1. ZnLi₄S₃ (Imm2, No. 44), element: Li, temperature: 600, vacancies: 2: PET-MAD, by classical dynamics log10 of Li's tracer diffusion coefficient (or its upper limit) at 600 K with 2% of its sites empty, in dynamics under a universal potential -6.42 cm²/s, log10 of Li's ionic conductivity (or its upper limit) at 600 K with 2% of its sites empty, in dynamics under a universal potential -1.39 S/cm, activation energy of Li's diffusion with 2% of its sites empty, in dynamics under a universal potential 0.51 eV
2. Li2SO4 (I-42m), element: Li, temperature: 600, vacancies: 2: PET-MAD, by classical dynamics log10 of Li's tracer diffusion coefficient (or its upper limit) at 600 K with 2% of its sites empty, in dynamics under a universal potential -6.52 cm²/s, log10 of Li's ionic conductivity (or its upper limit) at 600 K with 2% of its sites empty, in dynamics under a universal potential -1.54 S/cm